Calculated properties

Calculations on the 121Sb Mössbauer spectrum of NaCa3SbO6 [R-3c] with DFT (r2SCAN) yield an isomer shift against InSb (Sb) of 7.96 mm/s, a quadrupole coupling (Sb) of -0.14 mm/s, a field gradient Vzz (Sb) of 0.32 ×10²¹ V/m² and a field gradient's asymmetry (Sb) of 0.00.
With r²SCAN+rVV10, we obtain for CaHfSb2 [R3m] an energy of formation of -0.85 eV/atom.